Simulation summary

Crystal	Space group	Functional	Remark	Highest longitudinal-optic (LO) polar mode frequency [cm⁻¹]
Sr2CoN2	I4/mmm	r²SCAN and HSE06	-	820
Ca₅FSb₃	I4/mcm	r²SCAN and r²SCAN+rVV10	-	330
Mn₂O₇PV	Cm	r²SCAN+U and HSE06	-	1131
samarium molybdate	C2/c	r²SCAN	-	962
cobalt hydroxychloride	C2/m	r²SCAN+U and HSE06	-	3739
orthorhombic O₅TiY₂	-	r²SCAN	-	884
InCrO3	Pnma	r²SCAN+U and HSE06	-	736
NaSmTe₂	R3̄m	r²SCAN and r²SCAN+rVV10	-	184
Bi₂CuMnO₆	C2	r²SCAN+U and HSE06	-	651
SiS2	P21/c	r²SCAN and r²SCAN+rVV10	-	623
Pr₂S₅Th	Pnma	r²SCAN	-	342
AsCeFO₄	Pnma	r²SCAN	-	936
BaO₁₀Si₃Y₂	P2₁/m	r²SCAN	-	1084
ruthenium sesquisilicide	Pbcn	r²SCAN	-	515
Ca2GaTaO6	P21/c	r²SCAN	-	756
Br₆CaRb₄	R3̄c	r²SCAN and r²SCAN+rVV10	-	224
Ag2BeGeSe4	I-4	r²SCAN	-	480
indium vanadate	I4₁/amd	r²SCAN	-	953
CaCu₂S₄Sn	I4̄2m	r²SCAN	-	365
thallium chromate	C2/m	r²SCAN	-	942
fergusonite lanthanum niobate	-	r²SCAN	-	827
Ba₂Cu₂O₅	Pna2₁	r²SCAN	-	683
4M-yttrium fluoroselenide	-	r²SCAN	-	470
AlCuS₄Zn₂	I4̄2m	r²SCAN	-	468
lithium hexafluoroaurate	R3̄	r²SCAN	-	669
BiMnNa	P4/nmm	r²SCAN+rVV10 and HSE06	-	198
Ca₂MoN₄Zn	Pmn2₁	r²SCAN	-	900
barium hexafluorosilicate	R3̄m	r²SCAN	has imaginary modes	823
GeO₈Ti₃	C222	r²SCAN	-	851
cadmium metagermanate ilmenite	R3̄	r²SCAN	-	688
kieserite-type CoSeO₄·H₂O	-	r²SCAN+U and HSE06	-	3395
GeS₄Tl₄	Cc	r²SCAN and r²SCAN+rVV10	-	391